Simulation summary

| compound | theory | remark | result |
|---|---|---|---|
| isolated Ru adatom on Co(0001) with 25% Pt in the top layer | RPBE | not checked against measurements; the added element's arrangement is assumed | hopping diffusion barrier in the easiest direction 0.611 eV |
| one Mo atom adsorbed on the Ta(110) slab with an applied equibiaxial tensile strain of 3% | r2SCAN+rVV10 | not checked against measurements; the program warned about an electronic state | hopping diffusion barrier in the easiest direction 0.754 eV |
| isolated Cu adatom on Mo(110) with 25% Ru in the top layer | RPBE | not checked against measurements; the added element's arrangement is assumed | hopping diffusion barrier in the easiest direction 0.290 eV |
| lone Ru adatom on two epitaxial Mo monolayers strained to the in-plane lattice of the underlying W(110) | PBEsol | not checked against measurements; the added element's arrangement is assumed | hopping diffusion barrier in the easiest direction 0.754 eV |
| isolated Mo(ads) on biaxially strained Cu(110) (ε = −1.5%, compressive) | r2SCAN+rVV10 | not checked against measurements; the adatom is metastable, as it's lower once it enters or rearranges the surface; functionals disagree on its spin | hopping diffusion barrier in the easiest direction 0.141 eV; hopping diffusion barrier in the second easiest direction 1.231 eV; barrier for exchange with a surface atom 0.184 eV |
| a single Mo adatom on Ru(0001) with Cu in a quarter of its top layer | r2SCAN+rVV10 | not checked against measurements; the program warned about an electronic state; the slab's magnetism may be an artefact; the added element's arrangement is assumed | hopping diffusion barrier in the easiest direction 1.331 eV |
| one adsorbed Ti atom on an Al(111) substrate | PBEsol | the same calculation in r2SCAN+rVV10 missed its lab check on barriers | hopping diffusion barrier in the easiest direction 0.140 eV |
| a single Cu adatom on one layer of pseudomorphic Ir on Rh(111) | RPBE | not checked against measurements; the added element's arrangement is assumed | hopping diffusion barrier in the easiest direction 0.132 eV |